Computed values

| Crystal | Symmetry | System | Theory | Remark | Result |
|---|---|---|---|---|---|
| InVCSn | P3m1 | - | MACE-MPA-0 (machine-learned potential) | - | V/N 19.7 Å³ per atom |
| monoclinic ZnSiO3 | Cm, no. 8 | +2% biaxial strain parallel to (001) | HSE06@PBE | - | calculated lowest direct band-gap energy E_dir 2.937 eV |
| orthorhombic Ge2InNbO6 | Amm2, no. 38 | - | SevenNet-0 (machine-learned potential) | - | V/N 14.9 Å³ per atom |
| monoclinic ZrSnSe4 | C2/m, no. 12 | +1% uniaxial deformation along [001] | r²SCAN+D3(BJ) | - | maximum distance from Se to its first-shell neighbors 2.773 Å; mean strain normal to the load axis -0.290 % |
| trigonal ZrTaC2 | P3m1, no. 156 | - | PET-OMat-S (machine-learned potential) | - | V/N 12.1 Å³ per atom |
| tetragonal PbCaZr2O6 | P4/mmm, no. 123 | - | MACE-MPA-0 (machine-learned potential) | without LO-TO splitting | highest phonon wavenumber at q = 0 (without LO–TO splitting) 774 cm-1 |
| rhombohedral SrAl2ZrO6 | R32, no. 155 | - | DFT (r2SCAN) | - | calculated lowest direct band-gap energy E_dir 3.958 eV |
| trigonal Nb3VC2 | P3m1, no. 156 | - | hybrid DFT (HSE06) | - | calculated VBM–CBM gap 0.00 eV |
| SrBaTi2O6 | P4/mmm | - | rigid-ion Morse (force field) | without LO-TO splitting | highest phonon wavenumber at q = 0 (without LO–TO splitting) 713 cm-1 |
| monoclinic GeSi2O6 | C2, no. 5 | [100], [010] shear strain component = +4.5% | HSE06@PBE | - | calculated lowest direct band-gap energy E_dir 6.603 eV |
| L12 LuPd3 | - | - | DFT (PBEsol) | - | density of states within about 0.2 eV of the Fermi energy 0.595 states/eV per atom; Fermi velocity averaged over the Fermi surface 3.995 10⁵ m/s |
| tetragonal Ca2TiGeN4 | I-4, no. 82 | -2% uniaxial deformation along [100] | DFT (PBEsol) | - | unit-cell edge length c 7.728 Å; crystal density 3.897 g/cm^3; mean NN distance 2.001 Å; d_min(Ge–first shell) 1.872 Å; maximum distance from Ge to its first-shell neighbors 1.874 Å; mean strain normal to the load axis 0.962 % |